Computed values

Q: What does r²SCAN give for substitutional phosphorus on the nitrogen site (P$_\text{N}$) (site 4 of 4) in Hf$_2$Ti$_5$N$_7$ (R$\bar{3}$m, rhombohedral) (14.3% P doping)?
A: The DOS within ~0.4 eV of E$_F$ is 0.422 states/eV per atom.

Q: What does r²SCAN give for the (001) facet of pyrite-type iron ditelluride (15.4 Å slab)?
A: The mean nearest-neighbour distance is 2.543 angstrom, the film thickness measured between the outermost atomic centers is 14.15 angstrom and the shortest nearest-neighbor distance is 2.465 angstrom.

Q: What does r²SCAN+SOC give for a neutral hafnium-on-zirconium antisite (Hf$_\text{Zr}$) (site 1 of 2) in Hf$_2$Zr$_2$MoC$_5$ (R3m, rhombohedral) (30-atom cell, chemical potentials of the pure elements) (remark: doubtful: it includes the strain energy of another functional's geometry)?
A: The defect formation energy is -0.19 eV.

Task: estimate the HSE06 result for the (11$\bar{2}$0) facet of CaHgBr$_2$ (R$\bar{3}$m, rhombohedral) (4.1 Å slab).
Answer: mean nearest-neighbour distance 2.993 angstrom, film thickness measured between the outermost atomic centers 2.872 angstrom and shortest nearest-neighbor distance 2.757 angstrom